amorphous SiO2 film surface with an areal OH density of 4.1/nm², reaction O-[C4H12NSi]* + Hf(NMe2)4 → O-Hf(NMe2)3* + [C4H12NSi]NMe2 (Hf(NMe2)4 = tetrakis(dimethylamido)hafnium) at a full inhibitor layer of bis(dimethylamino)dimethylsilane (bound by SiMe2(NMe2)2 + H* → SiC4H12N* + C2H7N; 2.1 per nm²), less one molecule per cell,, lateral cell area 1.45 nm², under 10 Pa of gas / transition-state theory on ωB97M-V//r2SCAN+rVV10 (remark: not checked against measurements; one patch of a glass that a learned potential made; the reference layer relaxed to a lower form; the slab has a lower form; with estimated vibrations) / log10 of the rate constant from the adsorbed state in s⁻¹ at 250 °C -3.9